Calculated properties

Within PBEsol, a (100)-oriented surface of MoW in Cmmm, no. 65 (9.4 Å thick) is found to have a surface energy γ of 3.94 J m⁻². A (110)-oriented surface of LaO (lanthanum monoxide) in Fm3̄m, no. 225 (7.2 Å thick) was studied in PBEsol, where its surface energy γ equals 1.48 J m⁻².